Sr2ZrAu3Sb4 (P-4m2, no. 115), using the Sr2ZrPd3Sb4 cell parameters
functional: AM05
N(E) within ~0.2 eV of E_F: 0.482 states/eV per atom